formula & symmetry & theory & average electron effective mass [m₀] \\
\hline
Pb3ZrSn2O9 & Amm2 & DFT (PBEsol) & 0.45 \\